DFT results

compound & space group & system & method & remark & result \\
\hline
CuSnSb & F-43m & - & DFT-LDA & - & bulk modulus 80 GPa \\
Sc₃Pd₂Cu & P-3m1 & - & DFT (r2SCAN) & - & bulk modulus 112 GPa \\
SrCaZr₂O₆ & Pmn2₁ & - & TM & doubtful: it includes the strain energy of another functional's geometry & formation energy -3.41 eV/atom \\
C₆H₁₆O₁₄ & P-1 & at 4 GPa & DSH & - & computed smallest direct gap 9.789 eV \\
Y4HfTi3O14 & R-3m & - & DFT (r2SCAN) & - & lattice constant a 7.202 Å; lattice constant c 17.66 Å; density 5.662 g/cm³; mean distance to the nearest neighbour 2.031 Å \\
ScAgHfSe₄ & Imma & - & DFT (r2SCAN) & - & volume 25.0 Å³/atom \\
Sc2CuAl3 & P3m1 & - & DFT (PBEsol) & - & bulk modulus 86 GPa \\
MnIr₂Zn & Fm-3m & - & DFT (PBEsol) & not the ground state & formation energy -0.16 eV/atom \\
Cr₄GeC₂As & P-6m2 & - & DFT (PBEsol) & - & volume 10.9 Å³/atom \\
tin dibromide & Pnma & -3% uniaxial strain along [001] & rev-vdW-DF2 & - & mean electron effective mass 0.51 m_e \\
trilithium niobate & I-42m & on the lattice of Li3VO4 & WC & doubtful & hole mass (harmonic mean over directions) 2.570 m_e \\
UGeO4 & I41/amd & - & PBEsol+SOC & - & net magnetic moment 0.28 μB/atom \\
NbWPtCu & Pmm2 & at 16 GPa & hybrid DFT (HSE06) & - & density of states within about 0.2 eV of the Fermi level 0.491 states/eV per atom; mean Fermi velocity 5.293 10⁵ m/s \\
Al₅N₃As₂ & C2 & - & vdW-DF2 & doubtful & hole mass (harmonic mean over directions) 1.536 m_e \\
Sn₇Ga₂O₆ & C2/m & - & DFT (r2SCAN) & - & volume 18.3 Å³/atom \\
As₂S₂Se & R3m & -1% biaxial strain in the (0001) plane & HSE06+D3 & - & mean electron effective mass 0.20 m_e \\